Computed values

| formula | symmetry | theory | abs. cross section per particle volume (small sphere in water, 400–700 nm) [μm²/μm³] | abs. cross section per particle volume (small sphere in water, 700–1350 nm) [μm²/μm³] |
|---|---|---|---|---|
| tetragonal KPTc | No. 129 | r2SCAN+rVV10 | 22 | 13 |
| tetragonal AlSb₃V₂ | No. 115 | DFT-r2SCAN | 7.8 | 2.8 |